tetragonal N$_5$Sc$_4$U [I4/mmm] was studied in r2SCAN meta-GGA, where its volume equals 12.1 Å³ per atom.